Simulation summary

[DD-PBE0 on r²SCAN geometries] Ru atom inserted into amorphous Nb₂O₅, E_F − E_VBM = E_g/2 (remark: not checked against measurements; a learned potential made the glass): equilibrium charge state = 3 e
[PBEsol ΔSCF on r²SCAN+rVV10 geometries] bare (110) face of RuAl, surface Ru atom (bonded to 6 Al and 4 Ru, and to Cl of the adsorbate; level with the adsorbate-free surface's top heavy atom; one of 2 alike) beside intact adsorbed MoO2Cl2, surface coverage 1.00 nm⁻² (remark: its lab check passed, but had no case like this; partly dissociated, with a bond stretched by over 18%; its calibration, in a metal, may not carry over; at best metastable, as a reacted form is lower): Ru 3d5/2 core-electron binding energy (CEBE) from E_F on a scale anchored to one measured line = 278.60 eV
[HSE06 hybrid DFT] substitutional N on the O site in amorphous Ga-Zn-O (Ga:Zn = 1:2), O site originally coordinated by Ga (1.89 Å) and three Zn (1.96, 2.01 and 2.02 Å) (remark: a learned potential made the glass; not checked against measurements, and a related check on crystals missed; a single hole may be bound too weakly; one site in one model): transition level ε(+/0) measured down from the CBM = 0.74 eV, transition level ε(0/-) measured down from the CBM = 0.95 eV, transition level ε(+/0) measured from the VBM = 2.06 eV, transition level ε(0/-) measured from the VBM = 1.84 eV
[ωB97M-V//ωB97X-D3(BJ)] the gas-phase dissociative ionization e⁻ + MoF2(OH) → MoF2⁺ + OH + 2 e⁻ (remark: not checked against measurements): thermochemical threshold at 0 K = 13.09 eV